{"formula": "a-HfO2 slab with 6.7 surface OH per nm²", "case": "reaction O-H* + HfI4 → O-HfI3* + HI at a full inhibitor layer of (dimethylamino)trimethylsilane (bound by SiMe3(NMe2) + H* → SiC3H9* + C2H7N; 2.5 per nm²), less one molecule per cell,, 1.19 nm² surface unit cell, gas-phase pressure of 10 Pa", "xc": "transition-state theory on rev-vdW-DF2//r2SCAN+rVV10", "remark": "not checked against measurements; a higher saddle may lie on the way; a lower path may exist; from a constrained structure, not a true saddle; one patch of a glass that a learned potential made; the rate leaves out the wait in a deeper state, so may be far too fast; the top may be a constrained point on the way into the layer; with estimated vibrations", "log10 of the net turnover frequency in s⁻¹ at 150 °C, neglecting competing reactions": 0.9, "log10 of the net turnover frequency in s⁻¹ at 250 °C, neglecting competing reactions": 0.3, "log10 of the net turnover frequency in s⁻¹ at 350 °C, neglecting competing reactions": -0.1}
{"formula": "amorphous SiO2 with 4.1 OH per nm²", "case": "reaction [C4H7O2]* + MoCl5 → Cl* + [C4H7O2]MoCl4 at a full inhibitor layer of butanoic acid (bound by nPrCOOH + OH* → C4H7O2* + H2O; 3.4 per nm²), less one molecule per cell,, 1.45 nm² cell, gas at 10 Pa", "xc": "transition-state theory on HSE06-D3(BJ)//r2SCAN+rVV10", "remark": "not checked against measurements; one patch of a glass that a learned potential made; the slab has a lower form; with estimated vibrations", "log10 of the net turnover frequency in s⁻¹ at 250 °C, neglecting competing reactions": -9.0, "log10 of the net turnover frequency in s⁻¹ at 400 °C, neglecting competing reactions": -7.2, "log10 of the net turnover frequency in s⁻¹ at 550 °C, neglecting competing reactions": -6.0}
{"formula": "Ru(0001) (clean surface)", "case": "reaction [C2H3O2]* + Hf(NMe2)4 → NMe2* + [C2H3O2]Hf(NMe2)3* (Hf(NMe2)4 = tetrakis(dimethylamido)hafnium) at a full inhibitor layer of acetic acid (bound by AcOH → C2H3O2* + ½ H2; 7.6 per nm²), 1.57 nm² surface unit cell, gas-phase pressure of 10 Pa", "xc": "transition-state theory on r2SCAN+rVV10", "remark": "not checked against measurements; from a constrained structure, not a true saddle; the final products' energy is unknown; with estimated vibrations", "log10 of the net turnover frequency in s⁻¹ at 150 °C, neglecting competing reactions": -55.4, "log10 of the net turnover frequency in s⁻¹ at 250 °C, neglecting competing reactions": -46.1, "log10 of the net turnover frequency in s⁻¹ at 350 °C, neglecting competing reactions": -39.8}
{"formula": "non-crystalline Si3N4 with 4.3 surface NH2 and 4.3 surface NH per square nanometer", "case": "reaction NH2* + PhCOOH → C7H5O2* + NH3 (PhCOOH = benzoic acid), 1.16 nm² surface unit cell, gas-phase pressure of 10 Pa", "xc": "transition-state theory on HSE06-D3(BJ)//r2SCAN+rVV10", "remark": "r2SCAN+rVV10 missed its lab check on sticking probabilities; its edge-sharing tetrahedra may be unusually reactive; one patch of a glass that a learned potential made; the slab has a lower form", "log10 of the net turnover frequency in s⁻¹ at 150 °C, neglecting competing reactions": 0.7, "log10 of the net turnover frequency in s⁻¹ at 250 °C, neglecting competing reactions": 0.6, "log10 of the net turnover frequency in s⁻¹ at 350 °C, neglecting competing reactions": 0.3, "log10 of the net turnover frequency in s⁻¹ at 450 °C, neglecting competing reactions": 0.1}
{"formula": "Mo(110) (clean surface)", "case": "reaction Hf(NMe2)4 → C8H23HfN4* + H* (by C-H scission; Hf(NMe2)4 = tetrakis(dimethylamido)hafnium) at a full inhibitor layer of trimethoxy(propyl)silane (bound by Si(nPr)(OMe)3 → SiC5H13O2* + CH2O* + ½ H2; 2.0 per nm²), 1.54 nm² surface unit cell, gas-phase pressure of 10 Pa", "xc": "transition-state theory on r2SCAN+rVV10", "remark": "not checked against measurements; assumes that the H is carried off; the inhibitors move aside, over an unknown barrier; with estimated vibrations", "log10 of the net turnover frequency in s⁻¹ at 150 °C, neglecting competing reactions": -8.3, "log10 of the net turnover frequency in s⁻¹ at 250 °C, neglecting competing reactions": -7.9, "log10 of the net turnover frequency in s⁻¹ at 350 °C, neglecting competing reactions": -7.6}
{"formula": "pristine (100) surface of TiN", "case": "reaction [C2H3O2]* + Ru(tmm)(CO)3 → [C2H3O2]Ru(tmm)(CO)2* + CO (Ru(tmm)(CO)3 = tricarbonyl(trimethylenemethane)ruthenium) at a full inhibitor layer of acetic acid (bound by AcOH → C2H3O2* + ½ H2; 5.6 per nm²), less one molecule per cell,, 1.78 nm² surface unit cell, gas-phase pressure of 10 Pa", "xc": "transition-state theory on optB88-vdW//r2SCAN+rVV10", "remark": "not checked against measurements; an upper limit; from a constrained structure, not a true saddle; other bonds change too; the final products' energy is unknown; the true top may be higher; with estimated vibrations", "log10 of the net turnover frequency in s⁻¹ at 150 °C, neglecting competing reactions": -12.0, "log10 of the net turnover frequency in s⁻¹ at 250 °C, neglecting competing reactions": -9.5, "log10 of the net turnover frequency in s⁻¹ at 350 °C, neglecting competing reactions": -8.0}
{"formula": "a-Al2O3 slab with 7.2 surface OH per nm²", "case": "reaction O-H* + BCl3 → O-BCl2* + HCl, 1.11 nm² surface unit cell, gas-phase pressure of 10 Pa", "xc": "transition-state theory on r2SCAN+rVV10", "remark": "this method missed its lab check on sticking probabilities; a lower path may exist; includes a surface proton's move; one patch of a glass that a learned potential made; other bonds change too; the saddle may be that of another motion; the slab has a lower form; with estimated vibrations", "log10 of the net turnover frequency in s⁻¹ at 150 °C, neglecting competing reactions": 4.4, "log10 of the net turnover frequency in s⁻¹ at 250 °C, neglecting competing reactions": 4.3, "log10 of the net turnover frequency in s⁻¹ at 350 °C, neglecting competing reactions": 4.3, "log10 of the net turnover frequency in s⁻¹ at 450 °C, neglecting competing reactions": 4.3}
{"formula": "bare Cu(111)", "case": "reaction NMe3 → C3H8N* + H* (by C-H scission; NMe3 = trimethylamine), 0.88 nm² cell, gas at 10 Pa", "xc": "transition-state theory on rev-vdW-DF2//r2SCAN+rVV10", "remark": "this method missed its lab check on sticking probabilities; assumes that the H is carried off", "log10 of the net turnover frequency in s⁻¹ at 150 °C, neglecting competing reactions": -1.6, "log10 of the net turnover frequency in s⁻¹ at 250 °C, neglecting competing reactions": -1.1, "log10 of the net turnover frequency in s⁻¹ at 350 °C, neglecting competing reactions": -0.7, "log10 of the net turnover frequency in s⁻¹ at 450 °C, neglecting competing reactions": -0.4}
{"formula": "W(110) (clean surface)", "case": "reaction HfCp(NMe2)3 → C11H22HfN3* + H* (by C-H scission; HfCp(NMe2)3 = (cyclopentadienyl)tris(dimethylamido)hafnium) at a full inhibitor layer of iodoethane (bound by EtI → C2H4* + I* + ½ H2; 2.7 per nm²), 1.48 nm² surface unit cell, gas-phase pressure of 10 Pa", "xc": "transition-state theory on r2SCAN+rVV10", "remark": "not checked against measurements; a product has no bond to the surface, and might desorb; an unconfirmed saddle; assumes that the H is carried off; the inhibitors move aside, over an unknown barrier; with estimated vibrations", "log10 of the net turnover frequency in s⁻¹ at 150 °C, neglecting competing reactions": -6.6, "log10 of the net turnover frequency in s⁻¹ at 250 °C, neglecting competing reactions": -6.7, "log10 of the net turnover frequency in s⁻¹ at 350 °C, neglecting competing reactions": -6.8}